Within HSE06, the O-site Cl dopant in low-density a-InGaZnO4 (5.24 g/cc) (per-site values, averaged) (remark: a learned potential made the glass; not checked against measurements; some of its traps are shallow in r2SCAN, and may ionise in a larger cell) is found to have a transition level below conduction band (+1/-1) of -0.46 eV.